Computed values

MgHf2Ni9 (P4/mmm), +2.4% biaxial strain in the (001) plane, other dimensions held / DFT-PBEsol (remark: doubtful) / energy relative to the unstrained structure 16.16 meV atom⁻¹
monoclinic Ti2HfMoC4 (C2/m, monoclinic), +1.5% biaxial strain in (001), no Poisson relaxation / CHGNet 0.3.0 (machine-learned potential) / energy relative to the unstrained structure 9.269 meV atom⁻¹ / mean biaxial stress (tension positive) 8.582 GPa
GaAl6NAs6 (Cm), +2.4% uniaxial strain along [100], other dimensions held / DFT-PBEsol / energy relative to the unstrained structure 4.023 meV atom⁻¹ / σ (uniaxial, tension positive) 2.622 GPa
tetragonal WPd3Cu2 (P4/mmm, tetragonal), -2% equibiaxial strain in (001) / DFT-r2SCAN (remark: doubtful) / energy relative to the unstrained structure 7.396 meV atom⁻¹
monoclinic SrAuO2 (C2/m, monoclinic), [010] axis strained by -1.5%, remaining dimensions unchanged / DFT-r2SCAN / energy relative to the unstrained structure 2.299 meV atom⁻¹ / σ (uniaxial, tension positive) -2.847 GPa
rhombohedral HgGa4As4Se (R3m, rhombohedral), uniaxial strain ∥ [1-100]: +3.6% / PET-MAD-S 1.6+D3(BJ) (machine-learned potential) / energy relative to the unstrained structure 8.213 meV atom⁻¹ / σ (uniaxial, tension positive) 3.136 GPa
cubic HfSiO4 (F-43m, cubic), uniaxial strain ∥ [110]: +2.4% / DFT-PBEsol / energy relative to the unstrained structure 2.634 meV atom⁻¹ / σ (uniaxial, tension positive) 1.567 GPa
tetragonal Y2OsPt3Si4 (P-4m2, tetragonal), +1.2% equibiaxial strain in (001) / PET-OMat-S (machine-learned potential) / energy relative to the unstrained structure 3.144 meV atom⁻¹ / mean biaxial stress (tension positive) 2.455 GPa